Computed values

Crystal & Space group & System & Method & Remark & Result \\
\hline
bare (001) surface of the monoclinic polymorph of WO$_3$ & - & ordered monolayer of the thiol C11H24OS (R-SH → RS* + H*, R = 11-hydroxyundecyl, H* on a surface anion) & BEEF-vdW on rev-vdW-DF2 geometries & this kind of calculation missed its lab check; at one density or more, protons moved, so the layer isn't quite the equation's product & packing density with the lowest energy per molecule (out of 1.84 and 3.69) 3.69 molecules/nm² \\
Pb adatom on suspended graphene with a 5-7 tilt grain boundary (misorientation angle 21.8°) & - & adsorbed state, relaxed & r2SCAN+rVV10 & this method missed its lab check & distance from the sheet's mid-plane 2.57 Å \\
MeOH adsorbed on fluorinated α-Al2O3(0001), with 15.3 bridging F per nm² & - & coverage 0.73 × 10¹⁴ cm⁻², molecular state & rev-vdW-DF2//r2SCAN+rVV10 & not checked against measurements & adsorption energy (negative if bound) -0.19 eV \\
initially clean MgO(100) with 11.4 adsorbed HF molecules per nm² & - & 1.41 nm² surface cell & r2SCAN+rVV10 & a rebuilt layer, which a real surface needn't reach; from a provisional projection & mean ICOHP of the intact back bonds to O before the modification (surface Mg bonded to 1 F of the added atoms) -1.41 eV; mean ICOHP of the intact back bonds to O after the modification (surface Mg bonded to 1 F of the added atoms) -1.43 eV \\
W & #229 & Ni$_{\mathrm{W}}$ defect & RPBE + defect scattering theory & - & residual resistivity in the dilute limit 8.13 μΩ cm per at.% \\
hydrogen interstitial (H_i) in amorphous Ga-Zn oxide with Ga:Zn = 1:2 & - & hydroxyl form, q = +1, O bound to Ga/Zn at 1.85/1.87 Å, next-closest O to H 1.78 Å away & r2SCAN & a learned potential made the glass; this method's wavenumbers just missed their lab check & harmonic O-H stretch wavenumber 3280 cm-1; O-H bond length 0.987 Å; Bader charge of H 0.64 e \\
c-[CCHCHCHCHCH]* + O* → c-[CCCHCHCHCH]* + OH* on Rh(111) & - & - & harmonic transition-state theory on rev-vdW-DF2 & this method missed its lab check on barriers & log10 of the forward rate constant in s⁻¹ (200 °C, per site at unit coverages) -1.7; log10 of the forward rate constant in s⁻¹ (300 °C, per site at unit coverages) 0.9; log10 of the forward rate constant in s⁻¹ (400 °C, per site at unit coverages) 2.8; log10 of the backward rate constant in s⁻¹ (300 °C, per site at unit coverages) 5.3 \\
amorphous 3:1:2 indium-gallium-zinc oxide & - & O atom (bonded to 1 In and 3 Zn at 1.97 to 2.17 Å), pristine structure from quench run 5 & r2SCAN & such values missed their lab check; a learned potential made the glass & quadrupole coupling C_Q of ¹⁷O 1.73 MHz; field-gradient asymmetry η 0.64 \\
180° polarization domain wall on the (010) plane of orthorhombic Hf$_{0.625}$Zr$_{0.375}$O$_2$ (space group No. 29, Pca2_1) & - & inverted tetragonal order, polar layers lined up across the wall, wall region of Pbca type, single disorder realization, 168 sites & r2SCAN+rVV10 & not checked against measurements & wall energy -34 mJ/m²; mean barrier for the wall to move one step, held flat (with oxygen crossing the cation plane) 245 mJ/m² \\
an isolated pair of neutral Y and Ag atoms & - & lowest electronic state found, relative to the separate atoms & scalar-relativistic r2SCAN & not checked against measurements & interaction energy (0.7 Å apart) 911.5 eV; interaction energy (0.8 Å apart) 545.6 eV; interaction energy (0.9 Å apart) 327.0 eV; interaction energy (1 Å apart) 200.7 eV; interaction energy (1.1 Å apart) 126.4 eV; interaction energy (1.2 Å apart) 81.18 eV \\
gas-phase DEA reaction SiCl$_3$(O$_2$CH) + e⁻ → SiCl$_2$(O$_2$CH) + Cl⁻ & - & - & PBE0-D3(BJ)//ωB97X-D3(BJ) & not checked against measurements & thermochemical threshold energy at 0 K 1.12 eV \\
the aqueous cleavage of the Si-C bond of SiF3-CH3 (a cluster model of a low-k organosilicate) by acid hydrolysis with H3O⁺ & - & 6 further explicit waters, etchant at 1 mol/L, associative path & LC-ωPBE-D3(BJ)/SMD//B3LYP-D4 & this method missed its lab check; probably too high, as the hydronium must stay beside the bond & Gibbs energy barrier at 25 °C (largest rise from the reactants or any minimum reached first) 154.9 kJ/mol; log10 of the Eyring rate per bond in s⁻¹ (25 °C, 1 mol/L of etchant) -14.3 \\
H⁺-consuming reaction of aqueous [TaO(OH)$_4$(H$_2$O)]⁻ with Cl⁻ yielding [TaOCl(OH)$_3$(H$_2$O)]⁻ + H$_2$O & - & - & r2SCAN-D4/SMD//B3LYP-D4 with 12 explicit outer waters & not checked against measurements, and ωB97M-V/SMD's mean absolute error on binding constants is 1.8 log units & log10 of the equilibrium constant at 25 °C 2.9 \\
the aqueous cleavage of the Si-Si bond of SiH2(SiH3)-SiH3 (a cluster model of silicon) by water (helped by NH3) & - & 3 further explicit waters, etchant at 1 mol/L, associative path & B3LYP-D4/C-PCM & this method missed its lab check & Gibbs energy rise at 25 °C (between the two points that set ωB97M-V's barrier) 103.7 kJ/mol \\
Mo(321) with adsorbed Mo(C$_6$H$_6$) & - & - & rev-vdW-DF2 & - & shortest bond from adsorbate Mo to surface Mo 2.41 Å; shortest bond from adsorbate C to surface Mo 2.19 Å; Mo-C bond length within the adsorbate 2.64 Å; longest C-C bond length within the adsorbate 1.48 Å \\
a 5-layer stack of WS2 in AbA BcB CbC BaB AcA stacking & - & sites lettered from the bottom, anions in capitals & optB86b-vdW & not checked against measurements & spacing between the facing atomic planes of layers 1 and 2 (from the bottom) 3.067 Å; spacing between the facing atomic planes of layers 2 and 3 (from the bottom) 3.074 Å; spacing between the facing atomic planes of layers 3 and 4 (from the bottom) 3.066 Å; spacing between the facing atomic planes of layers 4 and 5 (from the bottom) 3.067 Å \\
Ge & #227 & stretched along [210], otherwise unconstrained & PBEsol & - & true tensile stress (at 15% tensile strain) 11.1 GPa; true tensile stress (at 17.5% tensile strain) 11.5 GPa; true tensile stress (at 20% tensile strain) 11.5 GPa; true tensile stress (at 22.5% tensile strain) 10.7 GPa \\
β-Ga2O3 & C2/m & F on O's site next to a vacancy of Ga, charge 0, spin 1, on the Ga site with 4 O at a mean 1.84 Å and the O site with 3 Ga at a mean 1.91 Å, about C1 symmetry, nucleus: Ga with 4 O at 1.83 to 1.87 Å, 3.53 Å from the atom with the most spin & HSE06 & - & quadrupole coupling eQVzz/h of ⁶⁹Ga -22.0 MHz; field-gradient asymmetry η 0.15; net spin on the atom (in its Voronoi cell) -0.005 electrons; net s spin on the atom (in its PAW sphere) -0.003 electrons; net p spin on the atom (in its PAW sphere) -0.006 electrons; net d spin on the atom (in its PAW sphere) 0.003 electrons \\
H$_2$* + O* → OH* + H* on Ru(10$\bar{1}$5) (8.9 O/nm² precoverage) & - & surface cell area 1.35 nm² & harmonic transition-state theory on optB88-vdW//rev-vdW-DF2 & the same calculation in rev-vdW-DF2 missed its lab check on clean surfaces' barriers; the layer rearranges into a higher form than its reference, and a lower one may exist; the search may have missed a lower arrangement of the layer & log10 of the forward rate constant in s⁻¹ (200 °C, per site at unit coverages) 8.4; log10 of the forward rate constant in s⁻¹ (300 °C, per site at unit coverages) 9.0; log10 of the forward rate constant in s⁻¹ (400 °C, per site at unit coverages) 9.5; log10 of the backward rate constant in s⁻¹ (300 °C, per site at unit coverages) 2.8 \\
F atom transfer from adsorbed SiFI to the Si-terminated C54-TiSi$_2$(111) surface, leaving SiI* & - & - & harmonic transition-state theory on optB88-vdW//rev-vdW-DF2 & the same calculation in rev-vdW-DF2 missed its lab check on barriers & log10 of the forward rate constant in s⁻¹ (200 °C) 4.1; log10 of the forward rate constant in s⁻¹ (300 °C) 5.6; log10 of the forward rate constant in s⁻¹ (400 °C) 6.6; log10 of the backward rate constant in s⁻¹ (300 °C, per site at unit coverages) 8.3 \\
gas-phase reaction IF5 → IF4 + F & - & - & PBE0-D3(BJ) & - & I-F distance to the leaving ligand in the reactant 1.883 Å; total Wiberg-Mayer bond order to the leaving ligand 0.54; relaxed force constant of the bond that breaks 374 N/m; Bader charge on the leaving ligand in the reactant -0.65 e; electronic dissociation energy to unrelaxed fragments 403 kJ/mol \\
ZrO$_2$ (Pca2₁) doped with Ti at 12.5% of the cation sublattice & - & (001) layer biaxially strained by -2%, one Zr$_{28}$Ti$_4$O$_{64}$ quasirandom cell, no configurational averaging & r2SCAN+rVV10 & - & volume per cation site 32.39 Å³; mean polar displacement of the anions from their fluorite sites 0.305 Å; mean in-plane stress (positive if tensile) -8.8 GPa \\
amorphous SiCN:H dielectric whose H atomic fraction is 39% (represented by Si$_{36}$N$_{22}$C$_{28}$H$_{54}$) & - & reaction Si-CH3 + NH3 → Si-NH2 + CH4 of one molecule with one Si-CH3 bond, one representative site, d(Si–C) = 1.87 Å, attacked Si bound to 2 N + 2 C, leaving C to 3 H + 1 Si, ∠Si–C–X = 110°, 111°, 113° & r2SCAN+rVV10 & not checked against measurements; the glass is a bond-switching model & energy of the molecule beside the bond before it reacts (relative to the free gas and the empty glass) 0.26 eV \\
tetragonal (P42/nmc) Hf$_{0.5}$Zr$_{0.5}$O$_2$ co-doped with Gd on 12.5% and Ge on 6.25% of the cation sites, with compensating vacancies on 3.12% of the O sites & - & stress-free, Hf$_{13}$Zr$_{13}$Gd$_4$Ge$_2$O$_{62}$ SQS supercell, one configuration & HSE06 & not checked against measurements; the tetragonal cell is distorted, and is tetragonal only on average & mean optical permittivity 4.42 \\